At the r²SCAN+rVV10 level, the reaction H2Se(g) → SeH* + H* (dissociative adsorption) at two bonded surface atoms (bare Si and bare Si) on otherwise hydrogen-covered silicon (110) surface (1.25 nm² surface cell) shows a zero-point correction to the activation barrier (from the adsorbed state) of -0.05 eV, a zero-point correction to the transition-state energy (relative to the separated reactants) of 0.02 eV, a zero-point correction to the adsorption energy before reaction of 0.07 eV and a zero-point correction to the reaction energy (from the separated reactants to the product) of 0.09 eV.